DFT (r2SCAN) gives the (103) facet of AgSn$_2$Te$_3$ in Immm, No. 71 a surface energy of 0.24 J/m². DFT (r2SCAN) gives the (112) surface of Zr4MnCu in I422 a surface energy of 1.74 J/m². r²SCAN+U gives the (1-11) facet of MnSnF$_4$ in P-1, No. 2 a surface energy of 0.30 J/m². r²SCAN+rVV10 predicts that the (011) facet of orthorhombic SiP in Cmc2$_1$, No. 36 (remark: may be polar) has a surface energy of 0.70 J/m². r²SCAN+rVV10 gives the (010) facet of La$_3$SiTe$_2$ in Fddd, No. 70 a surface energy of 0.68 J/m². DFT (r2SCAN) predicts that the (211) facet of Pt$_3$Ge in I4/mcm, No. 140 has a surface energy of 1.48 J/m². r²SCAN+U predicts that the (010) facet of Fe$_2$Ti$_2$O$_7$ in C2/m, No. 12 has a surface energy of 1.00 J/m². DFT (r2SCAN) predicts that the (110) facet of Fe$_{13}$Ge$_3$ in Pm-3m, No. 221 has a surface energy of 1.95 J/m². DFT (r2SCAN) gives the (010) facet of Fe$_{13}$Ge$_2$ in C2/m, No. 12 a surface energy of 2.22 J/m². DFT (r2SCAN) gives the (102) facet of MgGa$_2$SnN$_4$ in I-42m, No. 121 a surface energy of 1.88 J/m². DFT (r2SCAN) predicts that the (010) facet of Ti$_3$C in Immm, No. 71 has a surface energy of 1.90 J/m². DFT (r2SCAN) gives the (012) surface of Na2ZrGe2O7 in P-1 a surface energy of 0.95 J/m². DFT (r2SCAN) gives the (310) facet of Co$_3$InC in Pm-3m, No. 221 a surface energy of 2.00 J/m². DFT-PBEsol gives the (331) facet of MgRhSb in F-43m, No. 216 a surface energy of 1.09 J/m². DFT (r2SCAN) predicts that the (30-2) facet of Sc$_2$Ti$_3$Si$_4$ in P2$_1$/c, No. 14 has a surface energy of 1.96 J/m². DFT (r2SCAN) predicts that the (100) facet of MnGa$_2$ in P4/mmm, No. 123 has a surface energy of 1.15 J/m². DFT (r2SCAN) gives the (012) facet of ZnAlON in Pmc2$_1$, No. 26 (remark: may be polar) a surface energy of 1.91 J/m². r²SCAN+U gives the (110) facet of B-site ordered inverse spinel NiFe$_2$O$_4$ in P4$_1$22, No. 91 a surface energy of 1.49 J/m². DFT (r2SCAN) predicts that the (101) facet of Cs$_2$Li$_2$SiO$_4$ in P-1, No. 2 has a surface energy of 0.30 J/m². r²SCAN+rVV10 predicts that the (011) facet of AgInTeSe in I2$_1$2$_1$2$_1$, No. 24 (remark: perhaps lowered by a distortion) has a surface energy of 0.40 J/m². r²SCAN+rVV10 gives the (0001) facet of SrMg$_5$P$_4$ in P-3m1, No. 164 a surface energy of 0.75 J/m². DFT (r2SCAN) gives the (010) facet of NaTa$_3$N$_5$ in Cmcm, No. 63 a surface energy of 1.04 J/m². DFT (r2SCAN) predicts that the (20-21) facet of hexagonal Co$_3$N has a surface energy of 1.83 J/m². DFT (r2SCAN) gives the (210) facet of Fe$_4$Ni in I4/m, No. 87 a surface energy of 2.51 J/m². r²SCAN+rVV10 gives the (301) facet of NaAu$_4$F$_5$ in I4/m, No. 87 (remark: perhaps lowered by a distortion) a surface energy of 0.41 J/m². r²SCAN+rVV10 gives the (011) facet of CdSnSbP in I2$_1$2$_1$2$_1$, No. 24 a surface energy of 0.67 J/m². DFT (r2SCAN) gives the (001) facet of TaMoB$_2$ in Amm2, No. 38 a surface energy of 3.07 J/m². r²SCAN+rVV10 gives the (111) surface of AsSe2 in C2 (remark: may be polar) a surface energy of 0.39 J/m². r²SCAN+U gives the (101) facet of FeCrTeO$_6$ in P4$_2$nm, No. 102 a surface energy of 1.49 J/m². r²SCAN+U gives the (100) facet of Mn$_4$O(PO$_4$)$_2$ in P2$_1$/c, No. 14 a surface energy of 0.59 J/m². DFT (r2SCAN) gives the (20-21) facet of Pm$_2$RhSi$_3$ in P6/mmm, No. 191 a surface energy of 1.30 J/m². r²SCAN+rVV10 gives the (001) facet of Ca$_4$SnS$_5$ in I4/mmm, No. 139 a surface energy of 0.45 J/m².